formula & case & theory & remark & Hf 4f7/2 core-level shift relative to Hf bonded to 3 N and 5 C in gas-phase HfCp(NMe2)3 [eV] & initial-state part of the Hf 4f7/2 shift (relative to Hf bonded to 3 N and 5 C in gaseous HfCp(NMe2)3) [eV] & final-state (screening) part of the Hf 4f7/2 shift (relative to Hf bonded to 3 N and 5 C in gaseous HfCp(NMe2)3) [eV] \\
\hline
bare monoclinic HfO2(001) & Hf atom (bonded to 3 N and 5 C, and to 2 O of the surface) of intact adsorbed HfCp(NMe2)3, coverage 0.95 per nm² & r2SCAN ΔSCF on r2SCAN+rVV10 geometries & not checked against measurements; the surface is metastable, as it has a lower form; partly dissociated, with a bond stretched by over 18%; a bond of the surface opens; less sure for a transition metal in a compound & 0.91 & 1.93 & -1.02 \\